Calculated properties

According to binary-encounter-Bethe (BEB) theory on G0W0 levels//ωB97X-D3(BJ), gaseous AlMe2(SH) (name: dimethyl(sulfanyl)aluminium) (remark: this method missed its lab check) has a peak total electron-impact ionisation cross-section of 14.0 Å².